Simulation summary

Sr2GeS4 [P21/m]
functional: r²SCAN
calculated smallest direct gap: 2.868 eV

Al3Ga2PAs4 [Imm2]
functional: r²SCAN
calculated smallest direct gap: 1.773 eV